Simulation summary

An In atom (neighbours O at 2.07, 2.08, 2.15, 2.19 and 2.30 Å; nearest metal Ga at 3.04 Å; 4.04 Å from the defect) at an O vacancy (charge +1; the missing O was bonded to 1 In, 1 Ga and 1 Zn; nearest metals Ga at 1.9 Å, In at 2.1 Å, Zn at 2.2 Å, Ga at 3.6 Å and Ga at 3.7 Å) in a-InGaZnO4 model prepared by cooling at 3 K/ps was studied in r2SCAN meta-GGA (remark: not checked against measurements; a learned potential made the glass; this method's Ga and In couplings were 30 to 70% too small in two measured radicals; the isotropic part lacks core polarization; this form is never the stable one in HSE06), where its ¹¹⁵In isotropic hyperfine coupling constant equals 51.1 MHz, its smallest-magnitude principal value of the ¹¹⁵In hyperfine tensor equals 50.7 MHz, its ¹¹⁵In HFCC (intermediate-magnitude principal component) equals 51.0 MHz and its largest-magnitude principal value of the ¹¹⁵In hyperfine tensor equals 51.6 MHz.

An In atom (neighbours O at 2.07, 2.08, 2.14, 2.27 and 2.29 Å; nearest metal Ga at 3.00 Å; 5.42 Å from the defect) at an O vacancy (charge +1; the missing O was bonded to 2 In, 1 Ga and 1 Zn; nearest metals Ga at 1.8 Å, Zn at 1.9 Å, In at 2.7 Å, In at 2.8 Å and Zn at 3.3 Å) in amorphous InGaZnO_x (In/Ga/Zn molar ratio 2/1/2) was studied in r2SCAN meta-GGA (remark: not checked against measurements; a learned potential made the glass; this method's Ga and In couplings were 30 to 70% too small in two measured radicals; the isotropic part lacks core polarization; this form is never the stable one in HSE06), where its ¹¹⁵In isotropic hyperfine coupling constant equals 38.3 MHz, its smallest-magnitude principal value of the ¹¹⁵In hyperfine tensor equals 37.6 MHz, its ¹¹⁵In HFCC (intermediate-magnitude principal component) equals 38.2 MHz and its largest-magnitude principal value of the ¹¹⁵In hyperfine tensor equals 39.2 MHz.

Within LAK on r²SCAN geometries, an In atom (neighbours O at 2.08, 2.08, 2.20, 2.23, 2.29 and 2.50 Å; nearest metal Ga at 3.03 Å; 3.99 Å from the defect) at interstitial H (charge 0; as H on metal; nearest metals Zn at 1.8 Å, Ga at 2.2 Å, In at 2.5 Å, Ga at 3.2 Å and Ga at 3.4 Å) in amorphous InGaZnO_x (In/Ga/Zn molar ratio 2/3/1) (remark: a learned potential made the glass; the structure isn't a minimum in HSE06; the isotropic part lacks core polarization; this form is never the stable one in HSE06) is found to have a ¹¹⁵In isotropic hyperfine coupling constant of -45.6 MHz, a smallest-magnitude principal value of the ¹¹⁵In hyperfine tensor of -36.1 MHz, a ¹¹⁵In HFCC (intermediate-magnitude principal component) of -49.8 MHz and a largest-magnitude principal value of the ¹¹⁵In hyperfine tensor of -50.7 MHz.

Within LAK on r²SCAN geometries, an In atom (neighbours O at 2.01, 2.11, 2.12, 2.14 and 2.21 Å; nearest metal In at 3.15 Å; 5.15 Å from the defect) at an O vacancy (charge +1; the missing O was bonded to 1 In and 2 Zn; nearest metals Zn at 1.8 Å, In at 2.0 Å, Zn at 2.3 Å, In at 3.1 Å and In at 3.6 Å) in amorphous indium-zinc oxide (5:1 In:Zn) (remark: not checked against measurements; a learned potential made the glass; it may ionize in a larger cell; the isotropic part lacks core polarization; this form is never the stable one in HSE06) is found to have a ¹¹⁵In isotropic hyperfine coupling constant of 56.7 MHz, a smallest-magnitude principal value of the ¹¹⁵In hyperfine tensor of 53.9 MHz, a ¹¹⁵In HFCC (intermediate-magnitude principal component) of 54.3 MHz and a largest-magnitude principal value of the ¹¹⁵In hyperfine tensor of 61.9 MHz.

An In atom (neighbours O at 2.11, 2.11, 2.18, 2.21 and 2.31 Å; nearest metal Zn at 3.07 Å; 1.97 Å from the defect) with the most spin in its sphere at an O vacancy (charge +1; the missing O was bonded to 3 In; nearest metals In at 2.0 Å, In at 2.1 Å, In at 2.3 Å, In at 3.3 Å and Ga at 3.6 Å) in amorphous InGaZnO_x (In/Ga/Zn molar ratio 3/1/1) was studied in r2SCAN meta-GGA (remark: not checked against measurements; a learned potential made the glass; it may ionize in a larger cell; this method's Ga and In couplings were 30 to 70% too small in two measured radicals; the isotropic part lacks core polarization; this form is never the stable one in HSE06), where its ¹¹⁵In isotropic hyperfine coupling constant equals 1207 MHz, its smallest-magnitude principal value of the ¹¹⁵In hyperfine tensor equals 1170 MHz, its ¹¹⁵In HFCC (intermediate-magnitude principal component) equals 1176 MHz and its largest-magnitude principal value of the ¹¹⁵In hyperfine tensor equals 1276 MHz.

Within LAK on r²SCAN geometries, an In atom (neighbours O at 2.05, 2.11, 2.17, 2.21 and 2.25 Å; nearest metal Zn at 3.09 Å; 4.68 Å from the defect) at an O vacancy (charge +1; the missing O was bonded to 2 In, 1 Ga and 1 Zn; nearest metals In at 1.7 Å, In at 1.9 Å, Ga at 2.2 Å, Zn at 3.0 Å and Ga at 3.4 Å) in amorphous InGaZnO_x (In/Ga/Zn molar ratio 3/1/2) (remark: not checked against measurements; a learned potential made the glass; it may ionize in a larger cell; the isotropic part lacks core polarization; this form is never the stable one in HSE06) is found to have a ¹¹⁵In isotropic hyperfine coupling constant of 51.5 MHz, a smallest-magnitude principal value of the ¹¹⁵In hyperfine tensor of 50.5 MHz, a ¹¹⁵In HFCC (intermediate-magnitude principal component) of 50.8 MHz and a largest-magnitude principal value of the ¹¹⁵In hyperfine tensor of 53.1 MHz.

Within LAK on r²SCAN geometries, an In atom (neighbours O at 2.10, 2.11, 2.12, 2.14 and 2.18 Å; nearest metal Zn at 2.96 Å; 4.4 Å from the defect) at an O vacancy (charge +1; the missing O was bonded to 1 In and 3 Zn; nearest metals Zn at 1.8 Å, In at 2.0 Å, Zn at 2.5 Å, Zn at 2.8 Å and Zn at 3.7 Å) in amorphous In-Ga-Zn oxide (In:Ga:Zn = 5:1:6) (remark: not checked against measurements; a learned potential made the glass; it may ionize in a larger cell; the isotropic part lacks core polarization; this form is never the stable one in HSE06) is found to have a ¹¹⁵In isotropic hyperfine coupling constant of 41.2 MHz, a smallest-magnitude principal value of the ¹¹⁵In hyperfine tensor of 39.9 MHz, a ¹¹⁵In HFCC (intermediate-magnitude principal component) of 40.3 MHz and a largest-magnitude principal value of the ¹¹⁵In hyperfine tensor of 43.4 MHz.

Within HSE06 on r²SCAN geometries, an In atom (neighbours O at 2.09, 2.12, 2.17 and 2.44 Å; nearest metal Ga at 2.96 Å; 4.09 Å from the defect) with the most spin in its sphere at an O vacancy holding one H (charge 0; as H on metal; the missing O was bonded to 3 Ga; nearest metals Ga at 1.8 Å, Ga at 1.9 Å, Ga at 2.2 Å, Ga at 3.3 Å and In at 3.9 Å) in amorphous indium-gallium oxide (1:5 In:Ga) (remark: not checked against measurements; a learned potential made the glass; the structure isn't a minimum in HSE06; this method's Ga and In couplings were 30 to 70% too small in two measured radicals; the isotropic part lacks core polarization; this form is never the stable one in HSE06) is found to have a ¹¹⁵In isotropic hyperfine coupling constant of 5657 MHz, a smallest-magnitude principal value of the ¹¹⁵In hyperfine tensor of 5566 MHz, a ¹¹⁵In HFCC (intermediate-magnitude principal component) of 5569 MHz and a largest-magnitude principal value of the ¹¹⁵In hyperfine tensor of 5836 MHz.

Within HSE06 on r²SCAN geometries, an In atom (neighbours O at 2.02, 2.06, 2.07 and 2.08 Å; nearest metal In at 3.14 Å; 3.05 Å from the defect) at an O vacancy holding one H (charge 0; as H on metal; the missing O was bonded to 3 In; nearest metals In at 2.1 Å, In at 2.1 Å, In at 3.1 Å, In at 3.7 Å and Ga at 3.7 Å) in amorphous InGaZnO_x (In/Ga/Zn molar ratio 10/1/1) (remark: not checked against measurements; a learned potential made the glass; it may ionize in a larger cell; this method's Ga and In couplings were 30 to 70% too small in two measured radicals; the isotropic part lacks core polarization; this form is never the stable one in HSE06) is found to have a ¹¹⁵In isotropic hyperfine coupling constant of 397 MHz, a smallest-magnitude principal value of the ¹¹⁵In hyperfine tensor of 389 MHz, a ¹¹⁵In HFCC (intermediate-magnitude principal component) of 389 MHz and a largest-magnitude principal value of the ¹¹⁵In hyperfine tensor of 414 MHz.

Within HSE06 on r²SCAN geometries, an In atom (neighbours O at 2.09, 2.14, 2.24, 2.25, 2.37 and 2.39 Å; nearest metal Ga at 3.14 Å; 4.68 Å from the defect) at an O vacancy (charge +1; the missing O was bonded to 1 In, 2 Ga and 1 Zn; nearest metals Ga at 1.8 Å, In at 2.3 Å, Zn at 2.7 Å, Ga at 2.8 Å and Zn at 3.2 Å) in amorphous In-Ga-Zn oxide (In:Ga:Zn = 1:4:1) (remark: not checked against measurements; a learned potential made the glass; this method's Ga and In couplings were 30 to 70% too small in two measured radicals; the isotropic part lacks core polarization; this form is never the stable one in HSE06) is found to have a ¹¹⁵In isotropic hyperfine coupling constant of 79.7 MHz, a smallest-magnitude principal value of the ¹¹⁵In hyperfine tensor of 78.9 MHz, a ¹¹⁵In HFCC (intermediate-magnitude principal component) of 79.0 MHz and a largest-magnitude principal value of the ¹¹⁵In hyperfine tensor of 81.2 MHz.

Within LAK on r²SCAN geometries, the metal with the most spin at an O vacancy (charge +1) in amorphous In-Zn oxide (In:Zn = 2:1) (remark: not checked against measurements; a learned potential made the glass; the isotropic part lacks core polarization; such forms are almost never the stable ones; most sites may ionize in a larger cell; some sites aren't minima in HSE06) is found to have an isotropic ¹¹⁵In hyperfine coupling (mean over 11 sites where that is In) of 3544 MHz, a ¹¹⁵In isotropic hyperfine constant A_iso (lowest of the 11 sites at which that atom is In) of 2076 MHz, an isotropic part of the ¹¹⁵In hyperfine tensor (highest across 11 sites where the atom concerned is In) of 4408 MHz, a scatter (1σ) of the isotropic ¹¹⁵In hyperfine coupling (over 11 sites where that is In) of 877 MHz, an isotropic ¹¹⁵In hyperfine coupling (mean over the 4 sites where it's bonded to 3 O) of 4142 MHz and an isotropic ¹¹⁵In hyperfine coupling (mean over the 7 sites where it's bonded to 4 O) of 3202 MHz.

Within HSE06 on r²SCAN geometries, an In atom (neighbours O at 2.08, 2.12, 2.14, 2.20, 2.30 and 2.35 Å; nearest metal In at 3.04 Å; 4.64 Å from the defect) at an O vacancy (charge +1; the missing O was bonded to 3 In; nearest metals In at 2.0 Å, In at 2.1 Å, In at 2.5 Å, In at 3.4 Å and In at 3.7 Å) in glassy In2O3 (remark: not checked against measurements; a learned potential made the glass; this method's Ga and In couplings were 30 to 70% too small in two measured radicals; the isotropic part lacks core polarization; this form is never the stable one in HSE06) is found to have a ¹¹⁵In isotropic hyperfine coupling constant of 29.8 MHz, a smallest-magnitude principal value of the ¹¹⁵In hyperfine tensor of 29.3 MHz, a ¹¹⁵In HFCC (intermediate-magnitude principal component) of 29.6 MHz and a largest-magnitude principal value of the ¹¹⁵In hyperfine tensor of 30.6 MHz.

Within HSE06 on r²SCAN geometries, an In atom (neighbours O at 2.07, 2.10, 2.15, 2.19 and 2.31 Å; nearest metal Ga at 3.18 Å; 5.01 Å from the defect) at an O vacancy (charge +1; the missing O was bonded to 1 Ga and 3 Zn; nearest metals Ga at 1.8 Å, Zn at 1.9 Å, Zn at 2.3 Å, Zn at 2.7 Å and Zn at 3.0 Å) in amorphous In-Ga-Zn oxide (In:Ga:Zn = 1:3:6) (remark: not checked against measurements; a learned potential made the glass; this method's Ga and In couplings were 30 to 70% too small in two measured radicals; the isotropic part lacks core polarization; this form is never the stable one in HSE06) is found to have a ¹¹⁵In isotropic hyperfine coupling constant of 56.9 MHz, a smallest-magnitude principal value of the ¹¹⁵In hyperfine tensor of 54.9 MHz, a ¹¹⁵In HFCC (intermediate-magnitude principal component) of 55.0 MHz and a largest-magnitude principal value of the ¹¹⁵In hyperfine tensor of 60.8 MHz.

An In atom (neighbours O at 2.09, 2.09, 2.13, 2.13 and 2.38 Å; nearest metal Ga at 3.03 Å; 2.26 Å from the defect) at an O vacancy (charge +1; the missing O was bonded to 3 In and 1 Ga; nearest metals In at 1.9 Å, In at 2.3 Å, In at 2.5 Å, Ga at 2.8 Å and In at 3.8 Å) in amorphous InGaZnO_x (In/Ga/Zn molar ratio 3/2/1) was studied in HSE06 on r²SCAN geometries (remark: not checked against measurements; a learned potential made the glass; it may ionize in a larger cell; this method's Ga and In couplings were 30 to 70% too small in two measured radicals; the isotropic part lacks core polarization; this form is never the stable one in HSE06), where its ¹¹⁵In isotropic hyperfine coupling constant equals 620 MHz, its smallest-magnitude principal value of the ¹¹⁵In hyperfine tensor equals 602 MHz, its ¹¹⁵In HFCC (intermediate-magnitude principal component) equals 602 MHz and its largest-magnitude principal value of the ¹¹⁵In hyperfine tensor equals 656 MHz.

An In atom (neighbours O at 2.15, 2.15, 2.20 and 2.48 Å; nearest metal Zn at 2.93 Å; 3.68 Å from the defect) with the most spin in its sphere at an O vacancy holding one H (charge 0; as H on metal; the missing O was bonded to 3 In and 1 Zn; nearest metals Zn at 1.6 Å, In at 2.1 Å, In at 2.2 Å, In at 3.6 Å and In at 3.6 Å) in amorphous InGaZnO_x (In/Ga/Zn molar ratio 4/1/1) was studied in HSE06 on r²SCAN geometries (remark: not checked against measurements; a learned potential made the glass; this method's Ga and In couplings were 30 to 70% too small in two measured radicals; the isotropic part lacks core polarization; this form is never the stable one in HSE06), where its ¹¹⁵In isotropic hyperfine coupling constant equals 4863 MHz, its smallest-magnitude principal value of the ¹¹⁵In hyperfine tensor equals 4766 MHz, its ¹¹⁵In HFCC (intermediate-magnitude principal component) equals 4769 MHz and its largest-magnitude principal value of the ¹¹⁵In hyperfine tensor equals 5055 MHz.

An In atom (neighbours O at 2.02, 2.06, 2.08, 2.12 and 2.65 Å; nearest metal Zn at 2.88 Å; 4.08 Å from the defect) at an O vacancy (charge +1; the missing O was bonded to 3 In and 1 Zn; nearest metals Zn at 1.9 Å, In at 2.1 Å, In at 2.6 Å, In at 2.6 Å and In at 3.2 Å) in amorphous InGaZnO_x (In/Ga/Zn molar ratio 2/1/3) was studied in LAK on r²SCAN geometries (remark: not checked against measurements; a learned potential made the glass; it may ionize in a larger cell; the isotropic part lacks core polarization; this form is never the stable one in HSE06), where its ¹¹⁵In isotropic hyperfine coupling constant equals 31.2 MHz, its smallest-magnitude principal value of the ¹¹⁵In hyperfine tensor equals 29.9 MHz, its ¹¹⁵In HFCC (intermediate-magnitude principal component) equals 30.3 MHz and its largest-magnitude principal value of the ¹¹⁵In hyperfine tensor equals 33.4 MHz.

Within r2SCAN meta-GGA, an In atom (neighbours O at 2.06, 2.12, 2.14 and 2.37 Å; nearest metal Zn at 2.80 Å; 1.93 Å from the defect) with the most spin in its sphere at an O vacancy holding one H (charge 0; as H on metal; the missing O was bonded to 2 Ga and 1 Zn; nearest metals In at 1.9 Å, Zn at 2.2 Å, Ga at 2.7 Å, In at 3.0 Å and Ga at 3.1 Å) in amorphous InGaZnO_x (In/Ga/Zn molar ratio 1/1/2) (remark: not checked against measurements; a learned potential made the glass; it may ionize in a larger cell; this method's Ga and In couplings were 30 to 70% too small in two measured radicals; the isotropic part lacks core polarization; this form is never the stable one in HSE06) is found to have a ¹¹⁵In isotropic hyperfine coupling constant of 4017 MHz, a smallest-magnitude principal value of the ¹¹⁵In hyperfine tensor of 3939 MHz, a ¹¹⁵In HFCC (intermediate-magnitude principal component) of 3945 MHz and a largest-magnitude principal value of the ¹¹⁵In hyperfine tensor of 4168 MHz.

Within r2SCAN meta-GGA, an In atom (neighbours O at 2.10, 2.13, 2.16, 2.20, 2.21 and 2.30 Å; nearest metal Zn at 2.94 Å; 3.99 Å from the defect) at interstitial H (charge 0; as H on metal; nearest metals Zn at 1.6 Å, Zn at 1.7 Å, Zn at 2.8 Å, In at 2.9 Å and Zn at 3.4 Å) in amorphous In-Zn oxide (In:Zn = 1:3) (remark: a learned potential made the glass; the structure isn't a minimum in HSE06; this method's Ga and In couplings were 30 to 70% too small in two measured radicals; the isotropic part lacks core polarization; this form is never the stable one in HSE06) is found to have a ¹¹⁵In isotropic hyperfine coupling constant of -51.2 MHz, a smallest-magnitude principal value of the ¹¹⁵In hyperfine tensor of -50.6 MHz, a ¹¹⁵In HFCC (intermediate-magnitude principal component) of -51.2 MHz and a largest-magnitude principal value of the ¹¹⁵In hyperfine tensor of -51.9 MHz.

An In atom (neighbours O at 2.14, 2.18, 2.19, 2.20, 2.27 and 2.29 Å; nearest metal Ga at 3.02 Å; 3.91 Å from the defect) at an O vacancy (charge +1; the missing O was bonded to 2 In and 1 Ga; nearest metals In at 1.9 Å, Ga at 2.2 Å, In at 2.2 Å, Zn at 3.8 Å and In at 3.9 Å) in amorphous InGaZnO_x (In/Ga/Zn molar ratio 2/1/1) was studied in r2SCAN meta-GGA (remark: not checked against measurements; a learned potential made the glass; this method's Ga and In couplings were 30 to 70% too small in two measured radicals; the isotropic part lacks core polarization; this form is never the stable one in HSE06), where its ¹¹⁵In isotropic hyperfine coupling constant equals -21.2 MHz, its smallest-magnitude principal value of the ¹¹⁵In hyperfine tensor equals -20.9 MHz, its ¹¹⁵In HFCC (intermediate-magnitude principal component) equals -21.2 MHz and its largest-magnitude principal value of the ¹¹⁵In hyperfine tensor equals -21.4 MHz.

An In atom (neighbours O at 2.06, 2.16, 2.20, 2.22 and 2.34 Å; nearest metal Ga at 2.97 Å; 2.31 Å from the defect) at an O vacancy (charge +1; the missing O was bonded to 2 In and 2 Zn; nearest metals In at 1.9 Å, Zn at 2.2 Å, In at 2.3 Å, Zn at 2.6 Å and In at 3.4 Å) in amorphous InGaZnO_x (In/Ga/Zn molar ratio 4/2/3) was studied in r2SCAN meta-GGA (remark: not checked against measurements; a learned potential made the glass; this method's Ga and In couplings were 30 to 70% too small in two measured radicals; the isotropic part lacks core polarization; this form is never the stable one in HSE06), where its ¹¹⁵In isotropic hyperfine coupling constant equals 1133 MHz, its smallest-magnitude principal value of the ¹¹⁵In hyperfine tensor equals 1088 MHz, its ¹¹⁵In HFCC (intermediate-magnitude principal component) equals 1089 MHz and its largest-magnitude principal value of the ¹¹⁵In hyperfine tensor equals 1222 MHz.